First-principles data

surface reaction CH3OH_ads → CH3_ads + OH_ads on Ir(111) with an O precoverage of 9.7 × 10¹⁴ atoms/cm², in-plane cell area 1.03 nm²
functional: RPBE//rev-vdW-DF2
remark: the layer rearranges into a higher form than its reference, and a lower one may exist; the barrier may be too high, as the path starts above the reactants' lowest state; the search may have missed a lower arrangement of the layer; the reactant is unbound in this method, so this means little
activation barrier from the adsorbed reactant: 2.40 eV